Computed values

uncovered NiAl(110) compared with amorphous SiO2 having an OH density of 4.1 nm⁻², initial uptake of (cyclopentadienyl)tris(dimethylamido)hafnium with no inhibitor, partial pressure of the precursor: 10 Pa by transition-state theory on r2SCAN+rVV10 (no better than guessing on published processes) (remark: this method missed its lab check on sticking probabilities; first steps on ideal surfaces, not a film's selectivity; one patch of a glass that a learned potential made; the limits are for a further step that takes 1 s or no time; the slab has a lower form; this approach missed its lab check on selectivity; uptake on NiAl(110) may be too high) => lower limit of log10 of the uptake rate on NiAl(110) over that on SiO2 (150 °C) -5.0, lower limit of log10 of the uptake rate on NiAl(110) over that on SiO2 (250 °C) -5.6, lower limit of log10 of the uptake rate on NiAl(110) over that on SiO2 (350 °C) -5.9, upper limit of log10 of the uptake rate on NiAl(110) over that on SiO2 (150 °C) -0.9, upper limit of log10 of the uptake rate on NiAl(110) over that on SiO2 (250 °C) -2.6, upper limit of log10 of the uptake rate on NiAl(110) over that on SiO2 (350 °C) -3.7